Simulation summary

compound & symmetry & case & theory & remark & result \\
\hline
Ag₂Ir₅ & I4/mmm & keeping the Ag₂Cu₅ lattice & DFT-r2SCAN & - & density of states within about 0.2 eV of the Fermi energy 0.720 states/eV per atom \\
LaIrSiP & P4/nmm & - & DFT-HSE06 & - & density of states within about 0.2 eV of the Fermi energy 0.276 states/eV per atom; G_VRH 69.99 GPa; VRH-averaged elastic modulus E 174.8 GPa; C11 247.9 GPa; C12 106.9 GPa; C13 46.42 GPa \\
MoRu₆Co & Cmm2 & +1.6% strain applied along the [010] axis & DFT-PBEsol & - & density of states within about 0.2 eV of the Fermi energy 0.987 states/eV per atom; energy difference ΔE with respect to the unstrained lattice 5.387 meV/atom; uniaxial stress (tension positive) 8.204 GPa \\
Co3NiAl2 & Cm & - & HSEsol & - & density of states within about 0.2 eV of the Fermi energy 0.260 states/eV per atom; degree of spin polarisation around EF -15.50 %; maximum local spin moment 1.789 μ_B \\
TaMoIr2Co4 & Cmmm & +0.75% uniaxial strain along [001] & DFT-r2SCAN & - & density of states within about 0.2 eV of the Fermi energy 0.450 states/eV per atom; degree of spin polarisation around EF -36.26 %; maximum local spin moment 0.840 μ_B \\
CaZrPI & R3m & on the lattice of SrZrPI & DFT-PBEsol & doubtful: the average over energy may be far from the value at the Fermi level itself, and can even change the other way & density of states within about 0.2 eV of the Fermi energy 0.518 states/eV per atom \\
Ni₃Sn₄ & C2/m & +4.5% shear, axes [001] and [010] & DFT-PBEsol & - & density of states within about 0.2 eV of the Fermi energy 0.403 states/eV per atom; energy difference ΔE with respect to the unstrained lattice 6.844 meV/atom; shear stress 2.791 GPa \\
IrSi & Pmmn & on the lattice of NiSi & vdW-DF-cx & - & density of states within about 0.2 eV of the Fermi energy 0.717 states/eV per atom; avg. Fermi velocity vF 3.608 10⁵ m/s \\
SmNiSi & I4₁md & - & DFT-PBEsol & - & density of states within about 0.2 eV of the Fermi energy 3.683 states/eV per atom; degree of spin polarisation around EF 82.10 %; maximum local spin moment 5.442 μ_B \\
Hf₂ReS₃Se₃ & Cm & - & OFR2 & - & density of states within about 0.2 eV of the Fermi energy 0.200 states/eV per atom \\
Ni₃In₂ & P3̄m1 & - & PBEsol+SOC & - & density of states within about 0.2 eV of the Fermi energy 0.815 states/eV per atom \\
Sr₂Au₃Ag₄ & Fmmm & +1.5% strain applied along the [001] axis & HISS & - & density of states within about 0.2 eV of the Fermi energy 0.294 states/eV per atom; energy difference ΔE with respect to the unstrained lattice 1.168 meV/atom; uniaxial stress (tension positive) 1.079 GPa \\
TiNb₄C₄ & I4/m & - & HLE17 & - & density of states within about 0.2 eV of the Fermi energy 0.465 states/eV per atom \\
TiVO₄ & I4̄m2 & - & TPSS & - & density of states within about 0.2 eV of the Fermi energy 0.520 states/eV per atom; degree of spin polarisation around EF 97.20 %; maximum local spin moment 0.983 μ_B \\
TiCoNi₂ & P4/mmm & ε_biax = +2% in the (001) plane & WC & - & density of states within about 0.2 eV of the Fermi energy 0.849 states/eV per atom; avg. Fermi velocity vF 1.932 10⁵ m/s; degree of spin polarisation around EF -62.35 %; maximum local spin moment 0.643 μ_B; energy difference ΔE with respect to the unstrained lattice 8.484 meV/atom; average in-plane normal stress (+ tensile, − compressive) 5.834 GPa \\
CuGa₂Te₄ & P4̄2m & - & DFT-HSE06 & - & density of states within about 0.2 eV of the Fermi energy 0.414 states/eV per atom; G_VRH 11.96 GPa; VRH-averaged elastic modulus E 32.25 GPa; energy difference ΔE with respect to the Fmm2 phase 2.39 meV/atom; Poisson's ratio (Voigt–Reuss–Hill average) 0.348; longitudinal wave velocity of the polycrystalline aggregate 2.996 km s⁻¹ \\
Ba₃Al₂In₄ & C2/m & keeping the Sr₃Al₂In₄ lattice & DFT-r2SCAN & - & density of states within about 0.2 eV of the Fermi energy 0.436 states/eV per atom \\
NaTlAs & C2/m & - & DFT-r2SCAN & - & density of states within about 0.2 eV of the Fermi energy 0.336 states/eV per atom \\
HfCu₂ & I4/mmm & - & DFT (LDA) & - & density of states within about 0.2 eV of the Fermi energy 0.486 states/eV per atom; avg. Fermi velocity vF 2.663 10⁵ m/s \\
NpP₂ & P4/nmm & - & DFT-HSE06 & - & density of states within about 0.2 eV of the Fermi energy 0.335 states/eV per atom; degree of spin polarisation around EF 40.20 %; maximum local spin moment 2.852 μ_B \\
TiPt₂Al & P4/mmm & ε_biax = -3% in the (001) plane & optB88-vdW & - & density of states within about 0.2 eV of the Fermi energy 0.544 states/eV per atom; avg. Fermi velocity vF 4.328 10⁵ m/s; average in-plane normal stress (+ tensile, − compressive) -6.592 GPa \\
Pb₇Bi₂ & P3̄1m & - & DFT-PBEsol & doubtful: the k-mesh, or the interpolation on it, may be too coarse & density of states within about 0.2 eV of the Fermi energy 0.605 states/eV per atom \\
PrScSb & I4/mmm & - & LDA (VWN) & - & density of states within about 0.2 eV of the Fermi energy 5.140 states/eV per atom; degree of spin polarisation around EF 73.82 %; maximum local spin moment 2.364 μ_B \\
V₂TiS₄Se₂ & P3m1 & keeping the V₂CrS₄Se₂ lattice & rMS-RPBEl & - & density of states within about 0.2 eV of the Fermi energy 0.338 states/eV per atom; degree of spin polarisation around EF -32.47 %; maximum local spin moment 0.940 μ_B \\